{"formula": "amorphous gallium-zinc oxide (1:2 Ga:Zn)", "case": "O atom (bonded to 4 Zn; 3.77 Å from the defect) at interstitial H (charge -1; as a hydroxyl; nearest metals Ga at 2.5 Å, Zn at 2.6 Å, Ga at 2.7 Å, Zn at 2.7 Å and Zn at 2.7 Å)", "xc": "LAK on r2SCAN geometries", "remark": "such values missed their lab check; a learned potential made the glass; metals trap two of the electrons, and in HSE06 such forms are almost never as stable as charge +1", "¹⁷O quadrupole coupling constant (C_Q) [MHz]": 1.68}
{"formula": "Hf(HCl)Cp(NH)Cl adsorbed on Hf/N-terminated HfN(100)", "xc": "optB88-vdW//rev-vdW-DF2", "remark": "the same calculation in rev-vdW-DF2 missed its lab check; some starts fell apart, so it may be short-lived", "formation energy relative to Hf(s), CH4(g), HCl(g), NH3(g) and H2(g) [eV]": -0.05}
{"formula": "wurtzite ZnO", "sg": "P63mc", "case": "N on O's site next to interstitial Zn, charge +1, C1 symmetry, local vibrational mode: the highest of 3 found about its light atoms, mainly a stretch of Zn-N", "xc": "r²SCAN", "remark": "its lab check passed, but had no case like this", "harm. freq. [cm^-1]": 658, "harmonic wavenumber after ¹⁴N → ¹⁵N isotopic substitution at the defect N atom [cm^-1]": 640}
{"formula": "dissociation of adsorbed SiH3N(CH3)2 into adsorbed SiH2N(CH3)2 and H on W-covered, Si-terminated tetragonal WSi2(112) (18.5 W nm⁻²)", "case": "A = 1.24 nm²", "xc": "harmonic transition-state theory on optB88-vdW//rev-vdW-DF2", "remark": "the same calculation in rev-vdW-DF2 missed its lab check on clean surfaces' barriers; the saddle has no imaginary mode on a rigid slab; the layer is metastable; may be too fast, as any rise to the separated fragments isn't counted", "log10 γ at 300 °C, γ = reaction probability per gas-surface collision": 0.0}
{"formula": "amorphous In-Ga-Zn oxide (In:Ga:Zn = 3:1:1)", "case": "In atom (bonded to 5 O; 3.17 Å from the defect) at interstitial H (charge -1; as H on metal; nearest metals In at 1.7 Å, Ga at 2.4 Å, Ga at 2.9 Å, In at 2.9 Å and In at 3.2 Å)", "xc": "LAK on r2SCAN geometries", "remark": "such values missed their lab check, which had only other elements; a learned potential made the glass; usually not the lowest form at this charge", "C_Q(¹¹⁵In) [MHz]": 166}
{"formula": "amorphous indium-gallium oxide (1:2 In:Ga)", "case": "Ga atom (with a share of the trapped electrons; neighbours O at 1.85, 1.96 and 1.98 Å; nearest metal In at 2.73 Å; 2.54 Å from the defect) at interstitial H (charge -1; as a hydroxyl; nearest metals Ga at 2.4 Å, Ga at 2.5 Å, Ga at 2.5 Å, In at 2.9 Å and Ga at 3.2 Å)", "xc": "LAK ΔSCF on r2SCAN geometries", "remark": "not checked against measurements; a learned potential made the glass; metals trap two of the electrons, and in HSE06 such forms are almost never as stable as charge +1; without the cell's charged background, about 0.2 eV higher per unit of positive charge", "Ga 2p XPS binding energy shift vs. the mean over Ga atoms in the defect-free film [eV]": -0.85}
{"formula": "stibnite Sb2S3", "sg": "Pnma", "case": "interstitial P", "xc": "DD-RSH-CAM", "remark": "a lower state may be missing; a charge may not be stable; this method missed its lab check", "minimum stable charge state [e]": -3}
{"formula": "pristine C54 TiSi2(001)", "case": "surface Ti atom (bonded to H and 8 Si; level with the adsorbate-free surface's top heavy atom) beside intact adsorbed SiH(NMe2)3, coverage = 0.64/nm2", "xc": "PBEsol ΔSCF on r2SCAN+rVV10 geometries", "remark": "its lab check passed, but had no case like this; the thin slab distorts; the surface is metastable, as it has a lower form; its calibration, in a metal, may not carry over", "Ti 2p3/2 binding energy (referenced to the Fermi level, calibrated to one measured line) [eV]": 453.79}
{"formula": "α-gallium nitride", "case": "F_i–Ca_Ga pair, charge -1, spin 1/2, about C1 symmetry, nucleus: Ca with 1 F at 2.19 Å and 4 N at 2.22 to 2.40 Å, part of the defect, 2.4 Å from the atom with the most spin", "xc": "r2SCAN on HSE06 geometries", "remark": "the isotropic part lacks core polarization", "a_iso for calcium-43 [MHz]": -5.14, "anisotropic ⁴³Ca hyperfine constant b (A∥ = a + 2b) [MHz]": -4.11}
{"formula": "bulk InSb (F-43m) in which 6.25% of the antimony sites are occupied by carbon (impurity density 9.0×10²⁰ cm⁻³)", "case": "regular array of uncharged dopant atoms, r2SCAN+rVV10-optimized cell of the undoped host, spin-orbit effects omitted", "xc": "TASK on r2SCAN geometries", "remark": "not checked against measurements", "distance of the Fermi level below the top of the valence band when as many holes are added to the undoped host's rigid bands [eV]": 0.324, "DOS at the Fermi level in the rigid-band approximation (undoped host, same hole density) [per eV per cm³]": 4.6e+21}
{"formula": "cadmium selenide", "sg": "F-43m", "case": "cleavage fracture on (100) planes, cleaved between atomic layers 1.53 Å apart, one surface Se-terminated and the other Cd-terminated", "xc": "r2SCAN+rVV10 on r2SCAN geometries", "remark": "not checked against measurements; may depend on the slab's thickness", "relaxed work of separation W_sep in the 1×1 surface cell (both surfaces combined) [J/m²]": 3.00}
{"formula": "molybdenum mononitride", "sg": "Pnma", "case": "migration of the sulfur interstitial, resting state: S_N + kicked-out N", "xc": "r2SCAN+rVV10 on rescaled r2SCAN geometries", "remark": "not checked against measurements; the small cell strains the interstitial, raising its energy; the barrier along one axis is at rougher settings; a lower path may have been missed", "classical migration barrier in the [010] direction (no zero-point correction) [eV]": 4.54, "ZPE-corrected migration barrier in the [010] direction (ZPE from r2SCAN) [eV]": 4.51}